We ran r2SCAN+rVV10 on a Hf$_{\mathrm{Cd}}$ center in zinc blende CdTe and found that its hafnium Bader net charge at a total defect charge of +2 is 1.83 e.

When a top Hf atom (originally bonded to 6 F; already out on the surface, 6.3 Å from its lattice site) carrying 1 H (the surface has 1 F fewer) on fluorinated monoclinic HfO2(-111), with 18.3 F per nm² (in a rebuilt form of the surface, 1.31 nm² cell) is calculated with r2SCAN+rVV10 (remark: the surface has many rebuilt forms, and lower ones may exist; the surface is metastable, as it has a lower form), the Hf Bader charge is 2.79 e, the outward displacement Δz of the hafnium atom is -1.32 Å, the shortest hafnium–surface bond length is 2.06 Å and the residual coordination number of the Hf atom to the surface is 3.